Formula & Symmetry & Theory & Calculated VBM–CBM gap [eV] \\
\hline
Mn2FePd6Zn & I-4m2 & DFT (r2SCAN) & 0.0 \\
CaNi2Ge2 & I4/mmm & DFT-PBE & 0.0 \\
CdFeMo2O8 & I-4 & r²SCAN+U & 1.8 \\
LaAl4 & I4/mmm & DFT (r2SCAN) & 0.0 \\
CuScTi2S6 & R-3 & hybrid DFT (HSE06) & 1.1 \\
Ca2TiO4 & Fd-3m & hybrid DFT (HSE06) & 5.7 \\
LaAlSiTe & P-3m1 & r²SCAN+rVV10 & 0.0 \\
Rb3V3O8 & P-3m1 & DFT (r2SCAN) & 0.8 \\